{"formula": "BaPt2Au3", "sg": "Cmmm, orthorhombic", "xc": "HSE12s", "density of states within about 0.4 eV of the Fermi level [states/eV per atom]": 0.224, "highest zone-centre vibration of the computed cell [cm⁻¹]": 179.1, "energy of mixing from BaPt5 and BaAu5 in the P6/mmm structure [meV/atom]": -62.01}
{"formula": "Au2SiS3", "sg": "Cc", "xc": "r2SCAN+rVV10", "formation energy [eV per atom]": -0.34}
{"formula": "wurtzite BeS", "sg": "P63mc", "xc": "RPA@r2SCAN", "formation energy [eV per atom]": -1.39, "observed": "BeS (zincblende, F-43m): formation enthalpy -56 kcal/mol (298.15 K, solution calorimetry)"}
{"formula": "Ag2ZnSiO4", "sg": "Pc, monoclinic", "case": "-0.5% uniaxial strain parallel to [001]", "xc": "HSE", "calculated smallest direct gap [eV]": 2.296, "energy relative to the unstrained cell [meV/atom]": 0.068, "uniaxial stress, positive in tension [GPa]": -0.336}